Simulation summary

1. (0001)-oriented β-Si3N4 covered by NH2 and NH species at respective areal densities of 6.0 and 6.0 per nm², etch step (*N)2(*NH)Si(OCH3) + HCl(g) → (*N)2(*NH)SiCl + CH3OH(g) (HCl replacing OCH3), 1.50 nm² cell: r²SCAN+rVV10 (remark: this method missed its lab check on barriers; a higher saddle may lie on the way; a proton is already shared or passed in the adsorbed state; the saddle may be that of another motion) activation energy from the adsorbed state 2.34 eV
2. H-terminated AlN(000-1), reaction Mg(C5H5)2(g) + H* → MgC5H5* + C5H6(g) (exchange with a surface group; the molecule's C atom bonds to the surface group's H atom, and the rest of the molecule stays on the surface) at a surface N atom, H on three top atoms in four, 1.00 nm² cell: ωB97M-V//r²SCAN+rVV10 (remark: not checked against measurements; crowded by its periodic images) activation energy from the adsorbed state 1.59 eV, transition state energy with respect to the isolated reactants 0.50 eV, barrier for the back reaction of the adsorbed products 1.26 eV
3. (101) face of α-cristobalite SiO2 carrying 4.9 NH2 per nm², etch step (*O)3Si(NH2) + H2O(g) → (*O)2Si(NH2)(OH) + *OH (H2O breaking the Si-O back bond), 1.63 nm² cell: HSE06-D3(BJ)//r²SCAN+rVV10 with a ωB97M-V cluster correction (remark: r2SCAN+rVV10 missed its lab check on barriers; the surface is metastable, as it has a lower form) activation energy from the adsorbed state 1.79 eV, barrier height relative to the separated reactants 1.31 eV, ΔE‡_rev 1.33 eV
4. adsorbate-free Ge(001)-(2×1), reaction B2H6(g) → BH3* + BH3* (dissociative adsorption; the two halves go to neighbouring atoms of two dimers in one row) at whichever two nearby dimer atoms give the lowest path (bare Ge and bare Ge), 2.56 nm² cell: rev-vdW-DF2//r²SCAN+rVV10 (remark: r2SCAN+rVV10 missed its lab check on barriers) activation energy from an intermediate 0.99 eV, transition state energy with respect to the isolated reactants 0.56 eV, backward reaction barrier 0.47 eV, max(Ej − Ei) over all states i and later states j of the reaction path 0.99 eV